{"compound": "rocksalt ScSe", "space_group": "Fm-3m, cubic", "system": "-2% biaxial strain in the (001) plane", "method": "DFT-r2SCAN", "lowest optical phonon at the zone centre (negative if imaginary) [cm⁻¹]": 225.5}
{"compound": "ReNCl4", "space_group": "I4, tetragonal", "system": "at 4 GPa", "method": "r2SCAN+rVV10", "lowest optical phonon at the zone centre (negative if imaginary) [cm⁻¹]": 139.9}
{"compound": "BaCaTiSe4", "space_group": "P4/nbm, tetragonal", "method": "DFT-PBEsol", "lowest optical phonon at the zone centre (negative if imaginary) [cm⁻¹]": 37.01, "mean electronic relative permittivity": 4.983, "long-wavelength refractive index (mean over directions)": 2.232, "birefringence (extraordinary less ordinary index)": -0.142}
{"compound": "chalcopyrite CuInSe2", "method": "DFT-PBEsol", "lowest optical phonon at the zone centre (negative if imaginary) [cm⁻¹]": 56.34, "mean lattice thermal conductivity at 300 K [W/(m K)]": 7.560, "lattice thermal conductivity across the c axis at 300 K [W/(m K)]": 7.564, "mean lattice thermal conductivity at 300 K with a single isotope of each element [W/(m K)]": 7.621, "expt.": "thermal conductivity = 0.086 W/(cm K) (chalcopyrite), thermal conductivity = 0.086 W/(cm K), or 8.6 W/(m K) (273 K)"}
{"compound": "AuZn5", "space_group": "P-62m", "system": "at 5 GPa", "method": "DFT-r2SCAN", "lowest optical phonon at the zone centre (negative if imaginary) [cm⁻¹]": 96.25}
{"compound": "ordered Cd0.75Zn0.25S0.125Se0.875", "space_group": "P3m1, trigonal", "method": "Stillinger-Weber (force field)", "lowest optical phonon at the zone centre (negative if imaginary) [cm⁻¹]": 26.13}
{"compound": "TaAs", "space_group": "I41md, tetragonal", "system": "+4.5% shear strain between [001] and [110]", "method": "DFT-r2SCAN", "lowest optical phonon at the zone centre (negative if imaginary) [cm⁻¹]": 124.6}
{"compound": "GaB4As3Sb2", "space_group": "R3m, rhombohedral", "method": "DFT-r2SCAN", "lowest optical phonon at the zone centre (negative if imaginary) [cm⁻¹]": 22.49}
{"compound": "Ca3SeTe2", "space_group": "P-3m1, trigonal", "method": "DFT-PBEsol", "lowest optical phonon at the zone centre (negative if imaginary) [cm⁻¹]": 75.17, "mean electronic relative permittivity": 6.669, "long-wavelength refractive index (mean over directions)": 2.583, "birefringence (extraordinary less ordinary index)": -0.015}
{"compound": "BaCuIn3", "space_group": "Pm-3m, cubic", "method": "SOGGA", "lowest optical phonon at the zone centre (negative if imaginary) [cm⁻¹]": -52.44}
{"compound": "SrCdBiF", "space_group": "P4/nmm, tetragonal", "method": "DFT-HSE06", "lowest optical phonon at the zone centre (negative if imaginary) [cm⁻¹]": 47.85}
{"compound": "BeZnSi2Sb4", "space_group": "I-4, tetragonal", "method": "DFT-r2SCAN", "lowest optical phonon at the zone centre (negative if imaginary) [cm⁻¹]": 72.52}